Compound, Case, Method, Remark, ⁶⁷Zn C_Q [MHz]
a-InGaZnO₄, "Zn atom (bonded to 4 O; 2.97 Å from the defect) at an O vacancy holding two H (charge +2; as one H on metal and a hydroxyl; the missing O was bonded to 1 In, 1 Ga and 1 Zn; nearest metals Ga at 1.8 Å, In at 2.4 Å, Zn at 2.5 Å, Zn at 3.0 Å and Ga at 3.6 Å)", HSE06 on r²SCAN geometries, such values missed their lab check; a learned potential made the glass, 21.2